First-principles data

We ran r²SCAN on the (010) surface plane of monoclinic magnesium cadmium telluride (MgCd₂Te₃) (space group #9) (d_slab = 20.6 Å) and found that its VBM depth below vacuum is 5.68 eV. We ran LDA on tetragonal zirconium vanadium copper germanide (ZrVCu₂Ge₄) (space group #99) and found that its electronic density of states near the Fermi level (within about 0.4 eV) is 0.361 states/eV per atom. We ran TM on W substituting for Ta in Zr3TaSi2 (space group Fmm2) (1 in 6) (remark: doubtful: it includes the strain energy of another functional's geometry) and found that its substitution energy E_sub is 0.75 eV. We ran BEEF-vdW on the (100) surface of TaMnPt2 (space group I4/mmm) (7.7 Å film) and found that its net spin moment is 0.78 μB/atom. We ran r²SCAN+D3(BJ) on monoclinic ordered Si₀.₇₅Ge₀.₂₅S (space group #8) and found that its ΔH_f is -0.49 eV atom⁻¹. When orthorhombic Sr-Ag-Mg compound Sr₆AgMg (space group #69) is calculated with r²SCAN, the V/N is 44.4 Å³ per atom. When neutral Hᵢ in trigonal Cd₂HgSeTe₂ (space group #156) (periodic cell with 36 atoms) is calculated with r²SCAN, the maximum host-atom displacement is 0.502 angstrom. We ran rMGGAC on C substituting for N (site 2 of 2) in Hf4CrN3 (space group P63/mmc) (16.7% C) and found that its electronic density of states near the Fermi level (within about 0.4 eV) is 0.321 states/eV per atom, its spin polarization near E_F is 28.65 % and its largest on-site spin moment is 3.052 μ_B. We ran HSE on neutral Sb_{Al} (next to 2 P and 2 Sb) in orthorhombic ordered AlP₀.₂Sb₀.₈ (space group #44) (70-atom supercell, elemental reference states) (remark: doubtful: it includes the strain energy of another functional's geometry) and found that its defect formation enthalpy ΔH_f is 1.57 eV. We ran r²SCAN on orthorhombic NiPtAgCuAl₄ (space group #25) and found that its electronic density of states near the Fermi level (within about 0.4 eV) is 0.287 states/eV per atom and its enthalpy of mixing ΔH_mix from the Pmm2 end members Pt₂AgCuAl₄ and Ni₂AgCuAl₄ is 12.67 meV per atom. We ran HSE on cubic Co₆BSn₂ (111) (space group #225) (d_slab = 8.6 Å) and found that its theoretical electronic band gap is 0.00 eV. We ran HSE06+D3 on monoclinic TeO₃ (space group #12) and found that its theoretical minimum direct energy gap is 4.423 eV and its hole effective mass (harmonic mean over directions) is 2.824 m_0.